* Ba3Sc(BO3)3 (space group R-3): r²SCAN depth of the self-trapped hole's level 2.03 eV, hole self-trapping energy 0.788 eV